Computed values

formula	case	functional	remark	result
O_i point defect near the interface of a-Al2O3 on a-InGaZn4O7	0.3 Å into the amorphous Al2O3 from interface 2, bonded to 1 Al + 1 O at charge 0, bonded to 2 Al + 1 Ga at charge -2	HISS	one site in one model; a metastable level in HSE06; not converged with the cell's size; the same calculation in HSE06 missed its lab check	0/-1 CTL referenced to the VBM of amorphous InGaZn4O7 2.51 eV; -1/-2 CTL referenced to the VBM of amorphous InGaZn4O7 1.95 eV
interstitial O near the interface of amorphous HfO2 on amorphous InGaZn4O7	1.2 Å into the amorphous HfO2 from interface 1, bonded to 2 O at charge +2, bonded to 2 Hf + 1 Zn at charge -2	DFT-r2SCAN	one site in one model; a metastable level in HSE06; the glass itself may hold the carrier; its depth differs with its charge; the same calculation in HSE06 missed its lab check	+2/+1 CTL referenced to the VBM of amorphous InGaZn4O7 0.52 eV